First-principles data

Crystal & Space group & System & Functional & Remark & Result \\
\hline
ZrPtS2Se2 & C2/m & - & r²SCAN+rVV10 & doubtful: the gap is so narrow that the bands may be inverted & harmonic mean of the directional hole effective masses 0.299 m_e \\
Mg₃ZnS₄ & R-3m & - & DFT (LDA) & - & conduction-band effective mass 0.30 m_e \\
Cu2ZnSnS4 & I-4 & +1% uniaxial strain along [001] & evGW0@r²SCAN & - & calculated band gap 1.0 eV \\
LiBaSb & P-6m2 & - & rev-vdW-DF2 & - & Debye temperature from elastic constants 223.7 K \\
Al₄Sb₃Se & Pmm2 & - & r²SCAN+SOC & - & formation enthalpy -0.1 eV atom⁻¹ \\
LaYV₂O₈ & I-4m2 & - & DFT-PBEsol & - & conduction-band effective mass 1.14 m_e \\
Ga₂Al₄P₃N₃ & P3m1 & - & DFT (LDA) & - & calculated band gap 0.0 eV \\
W3VSe4Te4 & Pmm2 & - & rVV10 & - & min. optical phonon freq. at Γ (imag. as negative) 19.77 cm-1 \\
NaMgZnBO₃Br₂ & R3 & - & PBE0 & without LO-TO splitting & top zone-centre optical mode 1299 cm-1 \\
orthorhombic NiGe & Pnma & -3% uniaxial strain along [010] & DFT-PBEsol & - & dimensionless electron–phonon coupling λel-ph 0.233; electron mean free path at 300 K 12.16 nm \\
CeAu₂In & Fm-3m & - & DFT (LDA) & - & net spin moment 0.1 μB/atom \\
Pd₂Si & Fm-3m & - & r²SCAN+rVV10 & without LO-TO splitting & top zone-centre optical mode 326 cm-1 \\
Sr₂HfSe₄ & I4/mmm & - & DFT-PBEsol & - & C44 14.96 GPa; Poisson's ratio (Voigt–Reuss–Hill average) 0.317; aggregate compressional wave velocity VP 3.931 km s⁻¹; speed of sound (shear waves, polycrystal) 2.034 km s⁻¹; Debye temperature from elastic constants 221.6 K \\
YAlPAs & R3m & - & DFT-r2SCAN & - & harmonic mean of the directional hole effective masses 0.376 m_e \\
InAl₂N₃ & I-4m2 & under 10 GPa & ωB97X & - & calculated band gap 8.5 eV \\
ilmenite-type ZnSnO₃ & R-3 & uniaxial [0001] strain of +1.2% & WC & - & min. optical phonon freq. at Γ (imag. as negative) 121.7 cm-1 \\
AlGaSe2 & Cm & - & HSE06+D3(BJ) & - & calculated lowest direct bandgap 2.386 eV; harmonic mean of the directional hole effective masses 0.774 m_e; polycrystalline shear modulus in the Voigt-Reuss-Hill approximation 19.00 GPa; Hill Young's modulus EH 47.73 GPa; Poisson's ratio (Voigt–Reuss–Hill average) 0.256 \\
Ga₅AlAs₄Sb₂ & Pmm2 & in the unit cell of Ga₅AlP₄Sb₂ & DFT-r2SCAN & - & calculated band gap 0.7 eV \\
KBaSb & P63/mmc & - & DFT-PBEsol & - & V/N 37 Å³/atom \\
VWIrPt & Pmmm & - & DFT (LDA) & - & V/N 14 Å³/atom \\
Ga₆AlP₅As₂ & R3m & - & DFT-PBEsol & - & formation enthalpy -0.4 eV atom⁻¹ \\
CaAuCuGe₂ & I-4m2 & - & DFT-r2SCAN & - & density of states within about 0.2 eV of the Fermi energy 0.295 states/eV per atom \\
Sc₃AlN₄ & I4/mmm & under 10 GPa & DFT-PBEsol & without LO-TO splitting & top zone-centre optical mode 629 cm-1 \\
SrAl₂S₄ & I422 & biaxially strained by +1.6% in the (110) plane & r²SCAN+D3(BJ) & - & εs 9 \\
Mg₂CoPtCu₄ & I4/mmm & - & DFT-r2SCAN & not the ground state & net spin moment 0.2 μB/atom \\
VRuSi & I4mm & - & TM & - & V/N 13 Å³/atom \\
Sc2NiAg & Fm-3m & - & SCAN & - & calculated band gap 0.0 eV \\
ZrVRu2 & Fm-3m & - & DFT-HSE06 & - & C44 67.20 GPa; Poisson's ratio (Voigt–Reuss–Hill average) 0.341; aggregate compressional wave velocity VP 6.018 km s⁻¹; speed of sound (shear waves, polycrystal) 2.959 km s⁻¹; Debye temperature from elastic constants 400.5 K \\
Ba₂LaAuO₆ & Fm-3m & - & DFT-PBEsol & without LO-TO splitting & top zone-centre optical mode 699 cm-1 \\
PbCdSSe & P3m1 & - & DFT-r2SCAN & - & V/N 28 Å³/atom \\
Si₂Te₃ & R-3m & in the unit cell of Ge₂Te₃ & DFT-r2SCAN & - & density of states within about 0.2 eV of the Fermi energy 0.431 states/eV per atom \\
Pt2IrZn & Cmmm & - & DFT-PBEsol & - & V/N 14 Å³/atom \\